We ran HISS on Sc4Zr3TiIn4 (C2/m) (remark: doubtful: the reference from which the result counts may be unsound) and found that its ScZrIn–ScTiIn mixing energy (P63/mmc endmembers as reference) is -39.74 meV/atom.